Computed values

Zn4SeS3 (R3m) by a calculation of effective masses (r²SCAN on HSE06's structure, without spin-orbit coupling) => magnitude of the exchange splitting of the conduction band edge 0.00 eV, vertical energy gap from the conduction band edge to the next band up 1.14 eV, smallest energy separation to the next band among states near the valence band maximum 0.00 eV, mh* along the lightest direction 0.62 mₑ, maximum eigenvalue of the hole effective-mass tensor 32.11 mₑ, magnitude of the exchange splitting of the valence band edge 0.00 eV
Hf8C3N2 (C2/m) by r2SCAN meta-GGA => net magnetization 0.00 μB per atom
PrCu4Ga8 (I4/mmm) by r2SCAN meta-GGA (remark: 4f moments left out) => net magnetization 0.00 μB per atom
CaAg2Bi2 (Cmcm), (041) face by r²SCAN+rVV10 => vacuum work function 4.06 eV
SnNb2(CP3O12)(PO4)3 (R3), (10-14) surface by r2SCAN meta-GGA => E_surf 1.03 J/m²
CuIn5Te8 (P-42m) by r²SCAN+rVV10 => atomic volume 34.2 Å^3/atom
Ag2CdSiSe3S (Cm), As replacing Se (AsSe) by r²SCAN+rVV10, against HSE06's band edges => depth of the defect's deepest level from the nearer band edge 0.61 eV, donor level below the CBM 1.29 eV, acceptor transition level relative to the valence band maximum 0.91 eV, defect capture barrier Eb (classical) 0.74 eV, peak position of the acceptor luminescence band 0.73 eV
Ti2MoIn (P4/mmm) by r2SCAN meta-GGA => atomic volume 17.4 Å^3/atom